NiCo2Ag (I4/mmm), lattice fixed to that of FeCo2Ni by GGA-PBE => net spin moment 0.94 μB per atom
Al2ScInN4 (Cm) by r²SCAN => direction-averaged hole mass m_h (harmonic mean) 1.317 m_0
CdSn3O4, sheet, +2% uniaxial strain in its plane, at right angles to a shortest lattice vector, other dimensions held by LDA (remark: doubtful) => VBM depth below vacuum 4.50 eV
ordered Zr0.5Hf0.5Si (Pmmn), lattice fixed to that of ZrTiSi2 by rSCAN => near-Fermi-level density of states (DOS, window half-width ≈ 0.2 eV) 0.351 states/eV per atom